Calculated properties

## gaseous SbBr2(NH2), name: amidodibromoantimony
G0W0@ωB97X-D3(BJ)//ωB97X-D3(BJ) results
binding energy of occupied level 1 (counted from the highest, with levels of like energy grouped): 9.9 eV